Computed values

At the DFT-r2SCAN level, Mg2RhIrO8 (space group Cmmm) (at 600 K) shows a frequency at 50% cumulative lattice thermal conductivity of 92 cm^-1 and a frequency at 90% cumulative lattice thermal conductivity of 221 cm^-1.

According to r2SCAN+rVV10, tetradymite (Bi14S8Te13) (at 300 K) has a frequency at 50% cumulative lattice thermal conductivity of 21 cm^-1 and a frequency at 90% cumulative lattice thermal conductivity of 35 cm^-1.

According to r2SCAN+rVV10, GaAlSb2 (space group P-4m2) (at 600 K) has a frequency at 50% cumulative lattice thermal conductivity of 35 cm^-1 and a frequency at 90% cumulative lattice thermal conductivity of 79 cm^-1.

At the DFT-r2SCAN level, B2CaO6Zr (space group R-3, #148) (at 600 K) shows a frequency at 50% cumulative lattice thermal conductivity of 84 cm^-1 and a frequency at 90% cumulative lattice thermal conductivity of 228 cm^-1.

According to r2SCAN+rVV10, InPSe3S (space group P1) (at 600 K) has a frequency at 50% cumulative lattice thermal conductivity of 30 cm^-1 and a frequency at 90% cumulative lattice thermal conductivity of 55 cm^-1.

According to DFT-r2SCAN, InS4Sb (space group Imma, #74) (at 600 K) has a frequency at 50% cumulative lattice thermal conductivity of 37 cm^-1 and a frequency at 90% cumulative lattice thermal conductivity of 78 cm^-1.

According to DFT-r2SCAN, O9P2Sr2Te (space group P-1, #2) (at 300 K) has a frequency at 50% cumulative lattice thermal conductivity of 44 cm^-1 and a frequency at 90% cumulative lattice thermal conductivity of 170 cm^-1.

According to DFT-r2SCAN, RhSn2 (space group Cmce, #64) (at 600 K) has a frequency at 50% cumulative lattice thermal conductivity of 52 cm^-1 and a frequency at 90% cumulative lattice thermal conductivity of 122 cm^-1.

According to r2SCAN+rVV10, Pb3Bi2S6 (space group C2/m) (at 300 K) has a frequency at 50% cumulative lattice thermal conductivity of 31 cm^-1 and a frequency at 90% cumulative lattice thermal conductivity of 135 cm^-1.

According to DFT-r2SCAN, Sr2PtRuO6 (space group C2/m) (at 600 K) has a frequency at 50% cumulative lattice thermal conductivity of 53 cm^-1 and a frequency at 90% cumulative lattice thermal conductivity of 150 cm^-1.

At the DFT-r2SCAN level, HfO5Y2 (space group Pnma, #62) (at 600 K) shows a frequency at 50% cumulative lattice thermal conductivity of 55 cm^-1 and a frequency at 90% cumulative lattice thermal conductivity of 177 cm^-1.

At the DFT-r2SCAN level, P2Sr (space group P21/c, #14) (at 300 K) shows a frequency at 50% cumulative lattice thermal conductivity of 39 cm^-1 and a frequency at 90% cumulative lattice thermal conductivity of 103 cm^-1.

According to r2SCAN+U, brownmillerite-type Ca2Cr2O5 (at 300 K) has a frequency at 50% cumulative lattice thermal conductivity of 71 cm^-1 and a frequency at 90% cumulative lattice thermal conductivity of 329 cm^-1.

At the DFT-r2SCAN level, B6O (space group R-3m, #166) (at 600 K) shows a frequency at 50% cumulative lattice thermal conductivity of 185 cm^-1 and a frequency at 90% cumulative lattice thermal conductivity of 454 cm^-1.

At the DFT-r2SCAN level, C3Ca3IrN3 (space group P63/m, #176) (at 300 K) shows a frequency at 50% cumulative lattice thermal conductivity of 45 cm^-1 and a frequency at 90% cumulative lattice thermal conductivity of 162 cm^-1.

At the r2SCAN+U+rVV10 level, Rb4MnBr6 (space group R-3c) (at 300 K) shows a frequency at 50% cumulative lattice thermal conductivity of 25 cm^-1 and a frequency at 90% cumulative lattice thermal conductivity of 75 cm^-1.

At the DFT-r2SCAN level, CaCuMg30O32 (space group P4/mmm, #123) (at 600 K) shows a frequency at 50% cumulative lattice thermal conductivity of 70 cm^-1 and a frequency at 90% cumulative lattice thermal conductivity of 283 cm^-1.

At the r2SCAN+U level, Cs3F9Fe2 (space group P63/mmc, #194) (at 300 K) shows a frequency at 50% cumulative lattice thermal conductivity of 37 cm^-1 and a frequency at 90% cumulative lattice thermal conductivity of 243 cm^-1.

According to DFT-r2SCAN, AlCo2Nb2Sb (space group I-42d, #122) (at 600 K) has a frequency at 50% cumulative lattice thermal conductivity of 84 cm^-1 and a frequency at 90% cumulative lattice thermal conductivity of 176 cm^-1.

At the DFT-r2SCAN level, CdHgMg2S4 (space group I-42m, #121) (at 300 K) shows a frequency at 50% cumulative lattice thermal conductivity of 59 cm^-1 and a frequency at 90% cumulative lattice thermal conductivity of 148 cm^-1.

According to r2SCAN+U+rVV10, Cl6KMgMn (space group C2/c, #15) (at 300 K) has a frequency at 50% cumulative lattice thermal conductivity of 36 cm^-1 and a frequency at 90% cumulative lattice thermal conductivity of 125 cm^-1.

According to r2SCAN+rVV10, AsCa2MgSb (space group Cmc21, #36) (at 300 K) has a frequency at 50% cumulative lattice thermal conductivity of 46 cm^-1 and a frequency at 90% cumulative lattice thermal conductivity of 114 cm^-1.

According to DFT-r2SCAN, CdCe2O2Se2 (space group P42/nmc, #137) (at 300 K) has a frequency at 50% cumulative lattice thermal conductivity of 54 cm^-1 and a frequency at 90% cumulative lattice thermal conductivity of 334 cm^-1.

According to DFT-r2SCAN, BiBO3 (space group P21/c) (at 300 K) has a frequency at 50% cumulative lattice thermal conductivity of 43 cm^-1 and a frequency at 90% cumulative lattice thermal conductivity of 263 cm^-1.